DFT results

Formula & System & Method & Remark & Mg 2p3/2 core-level binding energy (CLBE, from the surface's pre-adsorption vacuum level, aligned to one measured peak) [eV] \\
\hline
bare MgO(100) & surface Mg atom (bonded to 5 O, and to O of the adsorbate; 0.1 Å above the adsorbate-free surface's top heavy atom; one of 2 alike) beside adsorbed atomic O, coverage 0.71 per nm² & HSE06 ΔSCF on r²SCAN+rVV10 geometries & its calibration, in a metal, may not carry over & 54.04 \\